crystal	space group	functional	remark	result
MgCN3H3	P6_3/m, #176	AFQMC on cohesion (against r2SCAN)	-	auxiliary-field quantum Monte Carlo correction to the cohesive energy -0.01 eV atom⁻¹
Li8PaO6	R-3	r2SCAN+rVV10	the magnetic order is undecided	largest atom-resolved magnetic moment 0.75 μ_B; saturation magnetization 0.00 T; energy advantage of parallel spin alignment over the best alternative arrangement -0.3 meV per magnetic atom
hydrogen chloride phase III	-	diffusion Monte Carlo on cohesion (with LDA's fixed nodes, against r2SCAN+rVV10)	-	cohesive energy correction ΔE_coh from diffusion quantum Monte Carlo -0.03 eV atom⁻¹
InBi (indium bismuthide)	P4/nmm, #129	DFT-r2SCAN	-	G-modulus 14 GPa; tensile modulus 35 GPa
Sr2MnReO6 (strontium manganese rhenium oxide)	I4/mmm, #139	DFT-r2SCAN	-	average volume per atom 12.4 Å^3/atom
NaFeO3 (sodium iron oxide)	Pnma, #62	DFT-PBE	-	crystallographic density Dx 4.31 g/cc; formation energy with respect to competing phases 177 meV atom⁻¹; cohesive energy (E_coh) 4.25 eV atom⁻¹; density of states at the Fermi energy 0.13 per eV per atom
double perovskite LiBa2IO6	-	DFT-r2SCAN	-	crystallographic density Dx 6.08 g/cc; formation energy with respect to competing phases -43 meV atom⁻¹; cohesive energy (E_coh) 4.42 eV atom⁻¹
BaSrPb intermetallic	Pnma, #62	DFT-HSE06	-	calculated min. direct gap 0.46 eV; crystallographic density Dx 5.61 g/cc; formation energy with respect to competing phases -20 meV atom⁻¹